Computed values

CrAsO₄ (010) (#62), a half layer of Cr termination above O by r2SCAN+U => average surface formation energy 1.30 J/m², energy of occupied surface states above the valence band maximum 0.14 eV, onset of empty surface states below the bulk CB edge 0.91 eV, mean direction-averaged surface stress (tensile positive) -0.5 N/m